{"formula": "base-centered orthorhombic (BCO) nitinol", "xc": "r2SCAN", "bulk modulus [GPa]": 168, "observed": "TiNi (B2, Pm-3m): bulk modulus = 140 GPa"}
{"formula": "SnSb2O3(TeO3)", "sg": "#12", "xc": "r2SCAN", "bulk modulus [GPa]": 18}
{"formula": "Au2SiS3", "sg": "#2", "xc": "r2SCAN", "bulk modulus [GPa]": 8}
{"formula": "LaCu2Si2", "sg": "#139", "xc": "r2SCAN", "bulk modulus [GPa]": 113}